Calculated properties

Ga3Al3As5P [Cm] by PBE+D3(BJ) => hole mass (harmonic mean over directions) 0.181 m_e
NbOBrI [C2] by PBE+D3(BJ) (remark: doubtful) => hole mass (harmonic mean over directions) 4.118 m_e
In2Al3Sb5 [Imm2] by r2SCAN meta-GGA => hole mass (harmonic mean over directions) 0.294 m_e
PtS2 [P-3m1], sheet, 1 layer by PBE+D3(BJ) (remark: doubtful) => hole mass (harmonic mean over directions) 1.835 m_e
Mg2Cd2HgSe5 [C2] by vdW-DF-cx => hole mass (harmonic mean over directions) 0.329 m_e
LiGeTaO5 [Pnma] by mBJ => hole mass (harmonic mean over directions) 3.247 m_e
Mg2HfZrO6 [R3] by DFT (PBEsol) (remark: doubtful) => hole mass (harmonic mean over directions) 3.049 m_e
Mg3ZnTe4 [P-43m] by RPBE => hole mass (harmonic mean over directions) 0.372 m_e, energy of mixing from ZnTe and MgTe in the F-43m structure 10.86 meV/atom
Sc2ZnO4 [Fd-3m] by DFT-LDA => hole mass (harmonic mean over directions) 0.940 m_e
InGaSeTe [R3m], 2D form, 3 layers by PBE+D3(BJ) => hole mass (harmonic mean over directions) 1.185 m_e
PbFCl-type SrFCl by DFT (PBE) (remark: doubtful) => hole mass (harmonic mean over directions) 1.650 m_e
WMoO6 [Pm], sheet, 1 layer by DFT-LDA => hole mass (harmonic mean over directions) 1.198 m_e